Simulation summary

With r²SCAN+rVV10, we obtain for hexagonal YGaO3 (P63cm, #185) an average volume per atom of 12.2 Å^3/atom. With r²SCAN+rVV10, we obtain for K4Bi2S (C2/m, #12) a total magnetic moment per atom of 0.00 μB/atom.